Crystal & Space group & Case & Functional & Remark & Result \\
\hline
Sr$_2$CoN$_2$O$_8$ & No. 12 & - & DFT-HSE06 & - & V/N 13.1 Å³/atom \\
Cu$_2$Cd$_2$SSe$_3$ & No. 65 & cell parameters taken from Cu$_2$Ge$_2$SSe$_3$ & DFT-r2SCAN & - & mean nearest-neighbour (NN) spacing 2.568 Å; average distance from the Cd site to its 6 nearest neighbors 2.639 Å \\
ScSiNO2 & Imma & - & vdW-DF-cx & - & calculated direct gap E$_g$,dir 1.478 eV \\
Sr$_2$ZrPt$_3$Sb$_4$ & No. 115 & (001) biaxial strain, ε$_∥$ = +2.4%, ε$_⊥$ = 0 & TM & doubtful & total energy per atom referenced to zero strain 15.88 meV/atom \\